hexagonal N1 Ta1 (P-6m2), phosphorus trapped by the nitrogen vacancy
functional: r²SCAN+rVV10 on rescaled r²SCAN geometries
remark: not checked against measurements; the small cell strains the interstitial, raising its energy
common logarithm of the vacancy content per matrix atom that puts half of the P in P–vacancy complexes at 100 °C: -124.3
common logarithm of the vacancy content per matrix atom that puts half of the P in P–vacancy complexes at 400 °C: -68.6
common logarithm of the vacancy content per matrix atom that puts half of the P in P–vacancy complexes at 800 °C: -42.9

amorphous Ga-Zn mixed oxide with a molar Ga-to-Zn ratio of 2:1, O atom (bonded to 3 Ga; 3.38 Å from the defect) at an O vacancy holding one H (charge +1; as H on metal; the missing O was bonded to 2 Ga and 1 Zn; nearest metals Ga at 1.7 Å, Zn at 1.8 Å, Ga at 3.0 Å, Zn at 3.3 Å and Ga at 3.5 Å)
functional: HSE06 on r²SCAN geometries
remark: such values missed their lab check; a learned potential made the glass
¹⁷O quadrupolar coupling constant C_Q: 6.16 MHz

glassy In2O3, O atom (bonded to 4 In; 2.75 Å from the defect) at an O vacancy with one H 2.5 Å away (charge -1; as H on metal; the missing O was bonded to 3 In; the metals nearest to the vacant site are In at 1.7 Å, In at 2.0 Å, In at 2.5 Å, In at 3.3 Å and In at 4.0 Å)
functional: LAK on r²SCAN geometries
remark: such values missed their lab check; a learned potential made the glass; it may ionize in a larger cell; metals trap two of the electrons, and in HSE06 such forms are almost never as stable as charge +1; the sign means little, as η is near 1
¹⁷O quadrupolar coupling constant C_Q: -3.65 MHz

amorphous In-Ga oxide (In:Ga = 1:2), O atom (of a hydroxyl; neighbours Ga at 1.98 Å (which has 5 O), In at 2.16 Å (6 O), In at 2.51 Å (7 O); H at 1.002 Å; 1.0 Å from the defect) at interstitial H (charge +1; as a hydroxyl; nearest metals Ga at 2.3 Å, Ga at 2.4 Å, In at 2.5 Å, Ga at 3.0 Å and In at 3.0 Å)
functional: HSE06 on r²SCAN geometries
remark: such values missed their lab check; a learned potential made the glass; the sign means little, as η is near 1
¹⁷O quadrupolar coupling constant C_Q: 4.39 MHz
ηQ: 0.83

ZnO (P63mc) with Bi on 1.39% of the Zn sites (5.9×10²⁰ cm⁻³), periodic array of neutral dopants, at the undoped r2SCAN lattice, no spin-orbit coupling
functional: LAK on r²SCAN geometries
remark: not checked against measurements
EF relative to the CB edge (undoped host, equal number of excess electrons, jellium countercharge): 0.836 eV

Ti2AlC (P63/mmc), F trapped at a vacancy of Ti, F next to 3 Ti, one Al atom moved from its own site to a site of Ti, including the vacancy's formation, F taken from HF with release of H2, removed Ti referred to the pure element
functional: RPBE on rescaled r²SCAN geometries
remark: not checked against measurements
dissolution energy neglecting zero-point vibrations: 2.55 eV
ΔE_sol (with r2SCAN ZPE correction): 2.49 eV

monoclinic ZrO2, La_Zr-H_i complex, charge -1, spin 1/2, about C1 symmetry, nucleus: Zr with 7 O at 2.06 to 2.28 Å, 3.58 Å from the atom with the most spin
functional: hybrid DFT (HSE06)
remark: not checked against measurements; this charge is never the stable one
CQ(⁹¹Zr): -18.1 MHz
quadrupolar asymmetry parameter ηQ: 0.09

NiSi(010) surface step SiCl3I(ad) → SiCl3(ad) + I(ad) (Ni/Si-terminated, cell edges b < a < c)
functional: harmonic transition-state theory on RPBE//rev-vdW-DF2
log10(k_rev/s⁻¹) at 300 °C, per site at unit coverages: -1.3
log₁₀ of the surface reaction probability per collision from the gas phase at 300 °C: -11.6

CH3CCH2(ads) → CH3CCH(ads) + H(ads) on C54-TiSi2(131) (Si/Ti termination, a < b < c)
functional: harmonic transition-state theory on RPBE//rev-vdW-DF2
log₁₀ of the forward rate constant kf (s⁻¹) at 200 °C: 11.5
log₁₀ of the forward rate constant kf (s⁻¹) at 300 °C: 11.8
log₁₀ of the forward rate constant kf (s⁻¹) at 400 °C: 12.0
log10(k_rev/s⁻¹) at 300 °C, per site at unit coverages: 8.4

α-cristobalite SiO2(101) with a single-silanol surface concentration of 4.9 × 10¹⁴ cm⁻², reaction O-W(NtBu)2(NMe2)* + H2O → O-W(NtBu)(NHtBu)(NMe2)(OH)* (addition across a double bond; following O-H* + W(NtBu)2(NMe2)2 → O-W(NtBu)2(NMe2)* + HNMe2; the grafted W is bonded to one O of the surface), slab area 1.63 nm² per cell
functional: rev-vdW-DF2//r²SCAN+rVV10
remark: not checked against measurements
reaction barrier with respect to the adsorbed initial state: 0.46 eV
energy of the transition state with respect to the infinitely separated reactants: -0.26 eV
reverse barrier height: 0.48 eV

Al(CH3CH(CH2)CH3)2Cp on the Al-terminated NiAl(100) slab
functional: rev-vdW-DF2
remark: a bond is so stretched that an adsorbate may be little more than its pieces; an adsorbate's ring lies on the surface, and has nearly left its metal
ΔE_ZPE upon adsorption: -0.1 eV
adsorbate-induced work function change, one adsorbate per 1.49 nm²: -0.14 eV
highest harmonic wavenumber of the adsorbate: 3000 cm-1

tetragonal Al2 Cu1 (I4/mcm), Re_Cu, chemical-potential range limited by precipitation of the pure elements or by vacancies forming spontaneously, without other compounds as competing phases
functional: DFT (r2SCAN)
remark: not checked against measurements
Re impurity formation energy in the Cu-rich limit, referenced to bulk Re: 0.55 eV
Re impurity formation energy in the Al-rich limit, referenced to bulk Re: 0.07 eV

AlN(0001) with 3/4 ML of F (1 ML = one per top-layer Al atom), C atom (bonded to 3 H and Ga) of intact adsorbed GaMe3, coverage 1.00 × 10¹⁴ cm⁻²
functional: r²SCAN+rVV10
remark: the slab has an unscreened polarization field; at best metastable, as a reacted form is lower; a bond of the surface opens
d(C–H): 1.09 angstrom
d(C–Ga): 1.92 angstrom
vertical distance above the highest heavy atom of the adsorbate-free surface: 2.7 angstrom

monoclinic HfO2 (P21/c), S on O's site next to interstitial H, charge 0, spin 1/2, on the O site with 3 Hf at a mean 2.08 Å, about C1 symmetry, nucleus: S with 1 H at 1.84 Å and 3 Hf at 2.39 to 2.57 Å, part of the defect, 1.84 Å from the atom with the most spin
functional: DD-PBE0 on HSE06 geometries
remark: this charge is never the stable one
CQ(³³S): -20.1 MHz
Voronoi spin population of the atom: 0.313 electrons

aqueous-phase Si-N cleavage by HF + HCl in Si(NHSiH3)2(NH2)-NHSiH3 (SiN cluster model), associative mechanism, 3 additional explicit waters, preformed etchant complex at 1 mol/L
functional: ωB97M-V/C-PCM//B3LYP-D4
remark: this method missed its lab check
G(TS3, Si-N breaking) − ΣG(isolated reactants) at 25 °C: -55.5 kJ mol⁻¹
G(product complex) − G(separated reactants) at 25 °C: -119.4 kJ mol⁻¹

alpha-Al2O3 (R-3c), N_O-Cu_i complex, charge +3, spin 3/2, about C1 symmetry, nucleus: O with 4 Al at 1.89 to 2.17 Å and 1 Cu at 1.93 Å, 2.75 Å from the atom with the most spin
functional: hybrid DFT (HSE06)
remark: the sign means little, as η is near 1
¹⁷O quadrupolar coupling constant CQ: -3.07 MHz
quadrupolar asymmetry parameter ηQ: 0.97